DFT results

monoclinic ordered Cd₀.₂Hg₀.₂Mg₀.₅Zn₀.₁Se (Pm) by r²SCAN50 (remark: doubtful) -> Im(ñ) at 589 nm 0.000
SrRh2As2 (I4/mmm), (100) surface, 6.0 Å film by r²SCAN+SOC -> electronic density of states near the Fermi level (within about 0.2 eV) 0.655 states/eV per atom
Hf3ZrMn4Rh4Ge4 (P-43m) by DFT (r2SCAN) -> electron effective mass m* 1.99 m0
Cd4S3Te (R3m), (11-20) surface, 8.5 Å film by DFT (r2SCAN) -> EA 4.07 eV
SrPd2Bi2 (P-1), neutral Pd vacancy (9-fold site), 30-atom cell, from the pure elements by hybrid DFT (HSE06) (remark: doubtful: it includes the strain energy of another functional's geometry) -> formation energy 1.26 eV
monoclinic rubidium hexatitanate (Rb₂Ti₆O₁₃) (C2/m), neutral O self-interstitial (Oᵢ), pure-element reservoirs, 42-atom supercell by SevenNet-l3i5 (machine-learned potential) -> formation energy 1.29 eV
(1 0 0)-oriented orthorhombic Sc₂SbS surface (Pnma), 9.9 Å slab by DFT (r2SCAN) -> workfunction 4.17 eV
stannite-type copper cobalt germanium sulfide, substitutional Al impurity at the Ge site (Al_{Ge}), 1-in-4 replacement by hybrid DFT (HSE06) (remark: not the ground state; doubtful: it includes the strain energy of another functional's geometry) -> substitution energy E_sub -1.20 eV